Calculated properties

formula & space group & case & method & remark & result \\
\hline
amorphous InGaZnO4 of low density (5.24 g/cm³) & - & O atom (neighbours Ga at 1.93 Å (which has 4 O), In at 2.20 Å (5 O), In at 2.26 Å (5 O), In at 2.28 Å (5 O); 2.64 Å from the defect) at an O vacancy holding one H (charge -1; as H on metal; the missing O was bonded to 2 In and 1 Ga; nearest metals Ga at 1.8 Å, In at 2.2 Å, In at 2.5 Å, Ga at 3.2 Å and In at 3.5 Å) & HSE06 ΔSCF on r2SCAN geometries & not checked against measurements; a learned potential made the glass; metals trap two of the electrons, and in HSE06 such forms are almost never as stable as charge +1; includes a lasting rearrangement of the glass; without the cell's charged background, about 0.2 eV higher per unit of positive charge & core-level O 1s binding-energy shift (relative to its element's mean in the defect-free film) 0.47 eV \\
monoclinic ordered Hf$_{0.5}$Zr$_{0.5}$O$_2$ & Pc & carbon incorporated on the oxygen sublattice, polar orthorhombic phase, Hf and Zr in alternate (001) planes, charge -2, on the O site with 2 Hf at 2.12 to 2.24 Å and 2 Zr at 2.15 to 2.26 Å, atom: O with 2 Hf at 2.10 to 2.16 Å and 1 Zr at 2.12 Å, 4.2 Å from the defect & r2SCAN ΔSCF & such values missed their lab check & core-level O 1s binding-energy shift (relative to the same site in the perfect crystal) -0.50 eV; core-level O 1s binding-energy shift (relative to the mean over O's sites in the perfect crystal) -0.72 eV; initial-state part of the O 1s shift (relative to the same site in the perfect crystal) -0.44 eV; final-state (screening) part of the O 1s shift (relative to the same site in the perfect crystal) -0.06 eV \\
amorphous In-Ga-Zn oxide (In:Ga:Zn = 3:1:2) & - & O atom (neighbours Zn at 1.95 Å (which has 4 O), In at 2.06 Å (6 O), In at 2.08 Å (5 O)), defect-free, quenched sample 7 & LAK ΔSCF on r2SCAN geometries & not checked against measurements; a learned potential made the glass & core-level O 1s binding-energy shift (relative to its element's mean in the defect-free film) -0.39 eV \\
amorphous La2O3 on amorphous HfO2 & - & O atom (bonded to 3 Hf at 2.04 to 2.21 Å; 5.4 Å into the amorphous HfO2 from the interface) in a stack & HSE06 ΔSCF & atoms' shifts narrowly missed their lab check; one small model of the interface; includes this model's interface dipole & core-level O 1s binding-energy shift (relative to the mean line inside the amorphous La2O3) 1.14 eV \\
Ru(0001)-p(2×2)-O (θ = 1/4, hcp sites) & - & O atom (bonded to H and C; donating an H bond to O) of intact adsorbed HCOOH, adsorbate coverage of 0.99 per nm² & RPBE ΔSCF on r2SCAN+rVV10 geometries & not checked against measurements & core-level O 1s binding-energy shift (relative to O bonded to H and C in gaseous HCOOH, after adding the adsorbate-free surface's work function) -2.42 eV \\
HfO$_2$ (amorphous, 6.7 surface F per nm²) & - & O atom (in ClMoO2; bonded to Mo, and to Hf of the surface; one of 2 alike) of reacted MoO2Cl2 (split into ClMoO2 (on Hf and O) and Cl (on Hf)), adsorbate coverage of 0.84 per nm² & r2SCAN ΔSCF on r2SCAN+rVV10 geometries & not checked against measurements; one small patch, and a learned potential made the glass; the surface is metastable, as it has a lower form; other products may be lower & core-level O 1s binding-energy shift (relative to O bonded to Mo in gaseous MoO2Cl2) -1.28 eV; initial-state part of the O 1s shift (relative to O bonded to Mo in gaseous MoO2Cl2) 0.07 eV; final-state (screening) part of the O 1s shift (relative to O bonded to Mo in gaseous MoO2Cl2) -1.35 eV \\
amorphous InGaZnO$_4$ capped with amorphous SiO$_2$ & - & O atom (bonded to 2 Ga at 1.81 to 1.82 Å with an angle of 112°; 1.8 Å from the defect's centre; 3.9 Å into the amorphous InGaZnO4 from the interface) at a Ga vacancy with added H (charge +1; spin moment 1 μB; 2.8 Å into the amorphous InGaZnO4 from the interface) in a stack & HSE06 ΔSCF & atoms' shifts narrowly missed their lab check; one small model of the interface; the mean of any spin-split line; includes a wider rearrangement of the stack & core-level O 1s binding-energy shift (relative to the same atom without the defect) -1.15 eV \\
amorphous InGaZnO_x (In/Ga/Zn molar ratio 1/1/2) & - & O atom (of a hydroxyl; neighbours Zn at 1.98 Å (which has 4 O), In at 2.19 Å (5 O), In at 2.53 Å (6 O); H at 0.970 Å; 0.97 Å from the defect) at interstitial H (charge +1; as a hydroxyl; nearest metals Zn at 2.3 Å, In at 2.6 Å, In at 2.8 Å, Ga at 2.8 Å and Zn at 3.3 Å) & r2SCAN ΔSCF & a learned potential made the glass; without the cell's charged background, about 0.2 eV higher per unit of positive charge & core-level O 1s binding-energy shift (relative to its element's mean in the defect-free film) 1.92 eV \\
Mo(110), with half a layer of O in threefold hollows (2×1) & - & O atom (bonded to C; O-C 1.13 Å) of intact adsorbed Mo(CO)6, coverage 0.89 per nm² & PBEsol ΔSCF on r2SCAN+rVV10 geometries & not checked against measurements; at best metastable, as a reacted form is lower & core-level O 1s binding-energy shift (relative to O bonded to C in gaseous hexacarbonylmolybdenum, after adding the adsorbate-free surface's work function) -1.57 eV \\
α-quartz SiO2 & P3221 & Hf on Si's site next to P on Si's site, charge +1, atom: O with 1 P at 1.51 Å and 1 Hf at 2.00 Å, 1.5 Å from the defect & PBEsol ΔSCF on r2SCAN geometries & such values missed their lab check & core-level O 1s binding-energy shift (relative to the perfect crystal) 1.61 eV \\
clean NiAl(110) & - & O atom (bonded to C, and to Al of the surface) of intact adsorbed COS, adsorbate coverage of 1.08 per nm² & PBEsol ΔSCF on r2SCAN+rVV10 geometries & not checked against measurements; at best metastable, as a reacted form is lower & core-level O 1s binding-energy shift (relative to O bonded to C in gaseous COS, after adding the adsorbate-free surface's work function) -4.67 eV \\
H-terminated Si(100)-(2×1) (one H per dimer atom) & - & O atom (bonded to 2 Si of the surface) of reacted RuO4 (split into O2Ru (on Si) and 2 × O (on Si)), adsorbate coverage of 0.85 per nm² & PBEsol ΔSCF on r2SCAN+rVV10 geometries & not checked against measurements; other products may be lower & core-level O 1s binding-energy shift (relative to O bonded to Ru in gaseous RuO4) -3.55 eV \\
amorphous gallium zinc oxide with an atomic Ga:Zn ratio of 1:2 & - & O atom (neighbours Ga at 1.86 Å (which has 4 O), Zn at 1.95 Å (4 O), Zn at 1.97 Å (4 O), Zn at 2.20 Å (4 O)), defect-free, melt-quenched sample 2 & r2SCAN ΔSCF & not checked against measurements; a learned potential made the glass & core-level O 1s binding-energy shift (relative to its element's mean in the defect-free film) 0.36 eV \\
amorphous SiO$_2$ sandwiched between two Pt(111) electrodes & - & O atom (bonded to 1 Si at 1.62 Å and 2 Pt at 2.15 to 2.23 Å; 1.7 Å into the amorphous SiO2 from the electrode's outer plane) in a stack & r2SCAN ΔSCF & atoms' shifts narrowly missed their lab check; one small model of the interface; the stack has a lower, rebuilt form; the shift's zero is unsure by a few tenths of an eV & core-level O 1s binding-energy shift (relative to the mean line 3 to 5.5 Å from the metal in the amorphous SiO2) -2.25 eV \\
A-type lanthanum oxide & - & oxygen vacancy, charge +2, on the O site with 4 La at 2.37 to 2.45 Å, atom: O with 6 La at 2.54 to 3.02 Å, 2.8 Å from the defect & HSE06 ΔSCF on r2SCAN geometries & such values missed their lab check & core-level O 1s binding-energy shift (relative to the same site in the perfect crystal) 0.33 eV; core-level O 1s binding-energy shift (relative to the mean over O's sites in the perfect crystal) 0.06 eV \\
amorphous InGaZnO_x (In/Ga/Zn molar ratio 4/1/1) & - & O atom (of a hydroxyl; neighbours In at 2.12 Å (which has 6 O), In at 2.27 Å (4 O), In at 2.48 Å (6 O); H at 0.987 Å; 0.99 Å from the defect) at interstitial H (charge -1; as a hydroxyl; nearest metals In at 2.3 Å, Zn at 2.4 Å, In at 2.5 Å, Zn at 2.5 Å and In at 2.7 Å) & LAK ΔSCF on r2SCAN geometries & a learned potential made the glass; it may ionize in a larger cell; metals trap two of the electrons, and in HSE06 such forms are almost never as stable as charge +1; without the cell's charged background, about 0.2 eV higher per unit of positive charge & core-level O 1s binding-energy shift (relative to its element's mean in the defect-free film) 0.80 eV \\
rutile tin dioxide & - & cadmium incorporated on the tin sublattice, charge -2, atom: O with 2 Sn at 1.97 to 1.99 Å and 1 Cd at 2.24 Å, 2.2 Å from the defect & HSE06 ΔSCF on r2SCAN geometries & such values missed their lab check & core-level O 1s binding-energy shift (relative to the perfect crystal) -1.59 eV \\
(100)-oriented orthorhombic Hf$_{0.5}$Zr$_{0.5}$O$_2$ on amorphous Al$_2$O$_3$ & - & O atom (bonded to 2 Hf at 2.08 to 2.22 Å and 2 Zr at 2.10 to 2.44 Å; 2.8 Å into the orthorhombic Hf0.5Zr0.5O2 from the interface) in a stack & HSE06 ΔSCF & atoms' shifts narrowly missed their lab check; one small model of the interface; the alloy is an ordered stand-in & core-level O 1s binding-energy shift (relative to the mean line inside the orthorhombic Hf0.5Zr0.5O2) 0.04 eV \\
amorphous gallium zinc oxide with an atomic Ga:Zn ratio of 1:5 & - & O atom (neighbours Ga at 1.77 Å (which has 3 O), Zn at 1.96 Å (4 O), Zn at 2.02 Å (4 O); 1.86 Å from the defect) at an O vacancy (charge +2; the missing O was bonded to 1 Ga and 2 Zn; nearest metals Zn at 2.0 Å, Ga at 2.0 Å, Zn at 2.5 Å, Zn at 3.2 Å and Ga at 3.2 Å) & r2SCAN ΔSCF & not checked against measurements; a learned potential made the glass; without the cell's charged background, about 0.2 eV higher per unit of positive charge & core-level O 1s binding-energy shift (relative to its element's mean in the defect-free film) 0.70 eV \\
Rh(111) (clean surface) & - & O atom (bonded to Ru) of intact adsorbed RuO4, adsorbate coverage of 1.01 per nm² & r2SCAN ΔSCF on r2SCAN+rVV10 geometries & not checked against measurements; partly dissociated, with a bond stretched by over 18%; at best metastable, as a reacted form is lower & core-level O 1s binding-energy shift (relative to O bonded to Ru in gaseous RuO4, after adding the adsorbate-free surface's work function) -4.69 eV; initial-state part of the O 1s shift (relative to O bonded to Ru in gaseous RuO4, after adding the adsorbate-free surface's work function) -0.94 eV; final-state (screening) part of the O 1s shift (relative to O bonded to Ru in gaseous RuO4, after adding the adsorbate-free surface's work function) -3.75 eV \\
structurally distorted (100)-oriented cubic TaN with a bare surface & - & O atom (bonded to C, and to Ta of the surface) of intact adsorbed HCOOH, adsorbate coverage of 0.65 per nm² & r2SCAN ΔSCF on r2SCAN+rVV10 geometries & not checked against measurements; the thin slab distorts; the surface is metastable, as it has a lower form; the slab is probably too thin, so it may be 0.4 eV off; at best metastable, as a reacted form is lower & core-level O 1s binding-energy shift (relative to O bonded to C in gaseous HCOOH, after adding the adsorbate-free surface's work function) -3.84 eV; initial-state part of the O 1s shift (relative to O bonded to C in gaseous HCOOH, after adding the adsorbate-free surface's work function) -0.54 eV; final-state (screening) part of the O 1s shift (relative to O bonded to C in gaseous HCOOH, after adding the adsorbate-free surface's work function) -3.30 eV \\
amorphous In-Ga-Zn oxide (In:Ga:Zn = 1:2:1) & - & O atom (of a hydroxyl; neighbours Ga at 1.89 Å (which has 4 O), In at 2.31 Å (6 O); H at 1.003 Å; 1.0 Å from the defect) at interstitial H (charge -1; as a hydroxyl; nearest metals Ga at 2.3 Å, In at 2.5 Å, Ga at 2.6 Å, In at 2.8 Å and Ga at 2.9 Å) & HSE06 ΔSCF on r2SCAN geometries & a learned potential made the glass; it may ionize in a larger cell; metals trap two of the electrons, and in HSE06 such forms are almost never as stable as charge +1; includes a lasting rearrangement of the glass; without the cell's charged background, about 0.2 eV higher per unit of positive charge & core-level O 1s binding-energy shift (relative to its element's mean in the defect-free film) 1.05 eV \\
monoclinic ZrO2 & P21/c & Pd on Zr's site, charge 0, atom: O with 3 Zr at 2.07 to 2.13 Å, 2.9 Å from the defect & HSE06 ΔSCF on r2SCAN geometries & such values missed their lab check & core-level O 1s binding-energy shift (relative to the same site in the perfect crystal) -0.69 eV; core-level O 1s binding-energy shift (relative to the mean over O's sites in the perfect crystal) -0.45 eV \\
amorphous InGaZnO_x (In/Ga/Zn molar ratio 2/2/1) & - & O atom (neighbours Ga at 1.84 Å (which has 4 O), In at 2.20 Å (6 O), In at 2.32 Å (6 O), In at 2.40 Å (5 O)), defect-free, melt-quenched sample 3 & LAK ΔSCF on r2SCAN geometries & not checked against measurements; a learned potential made the glass & core-level O 1s binding-energy shift (relative to its element's mean in the defect-free film) 0.16 eV \\